Simulation summary

Ag2BeSiSe4 (I-4)
functional: HISS
computed bandgap energy Eg from HISS: 2.93 eV
computed difference between the lowest direct and fundamental band gaps (E_dir − Eg) in HISS: 0.00 eV

trigonal Ga5AlO9 (P-3)
functional: HISS
computed bandgap energy Eg from HISS: 6.28 eV
computed difference between the lowest direct and fundamental band gaps (E_dir − Eg) in HISS: 0.22 eV

monoclinic Ba2Ag4Se5 (C2/m)
functional: HISS
computed bandgap energy Eg from HISS: 1.87 eV
computed difference between the lowest direct and fundamental band gaps (E_dir − Eg) in HISS: 0.00 eV

monoclinic NaAgSi2O3Se2 (P2)
functional: HISS
computed bandgap energy Eg from HISS: 3.41 eV
computed difference between the lowest direct and fundamental band gaps (E_dir − Eg) in HISS: 0.00 eV

orthorhombic magnesium silicon nitride (Pna21)
functional: HISS
computed bandgap energy Eg from HISS: 6.49 eV
computed difference between the lowest direct and fundamental band gaps (E_dir − Eg) in HISS: 0.46 eV
experiment: band gap 5.6 eV (X-ray emission and absorption)

tetragonal Na2BeSiSe4 (I-4)
functional: HISS
computed bandgap energy Eg from HISS: 4.16 eV
computed difference between the lowest direct and fundamental band gaps (E_dir − Eg) in HISS: 0.00 eV

Be4BPS4 (Pmn21)
functional: HISS
computed bandgap energy Eg from HISS: 3.39 eV
computed difference between the lowest direct and fundamental band gaps (E_dir − Eg) in HISS: 0.00 eV

monoclinic Li5Cd2GaGe2O10 (P21)
functional: HISS
computed bandgap energy Eg from HISS: 5.07 eV
computed difference between the lowest direct and fundamental band gaps (E_dir − Eg) in HISS: 0.00 eV

monoclinic Ba19Se21 (C2/m)
functional: HISS
computed bandgap energy Eg from HISS: 2.01 eV
computed difference between the lowest direct and fundamental band gaps (E_dir − Eg) in HISS: 0.33 eV

tetragonal CuAlSi2P4 (I-4)
functional: HISS
computed bandgap energy Eg from HISS: 1.95 eV
computed difference between the lowest direct and fundamental band gaps (E_dir − Eg) in HISS: 0.00 eV

8H-SiC (P63mc)
functional: HISS
computed bandgap energy Eg from HISS: 3.70 eV
computed difference between the lowest direct and fundamental band gaps (E_dir − Eg) in HISS: 1.37 eV
experiment: band gap 2.86 eV (8H, indirect, exciton gap)

tetragonal LaAgOSe (P4/nmm)
functional: HISS
computed bandgap energy Eg from HISS: 2.60 eV
computed difference between the lowest direct and fundamental band gaps (E_dir − Eg) in HISS: 0.00 eV